compound & space group & system & method & calculated lowest direct bandgap [eV] \\
\hline
C$_{12}$Cl$_{8}$N$_{4}$S$_{2}$ & C2/m & at p = 2 GPa & N12 & 0.172 \\